First-principles data

Compound; Symmetry; Method; Aggregate shear-wave velocity V_S [km/s]; Debye temperature Θ_D from the average sound velocity [K]
Ca2SnTiO6 (calcium tin titanium oxide); Pmm2; DFT-r2SCAN; 3.470; 498.2